Computed values

atomic O adsorbed on Ru(10-15) precovered with 2.2 tmm per nm², 1.35 nm² cell, tmm: trimethylenemethane by rev-vdW-DF2 (remark: the layer rearranges into a lower form than its reference; the search may have missed a lower arrangement of the layer) -> d(O_ads–Ru_surf), shortest 1.89 angstrom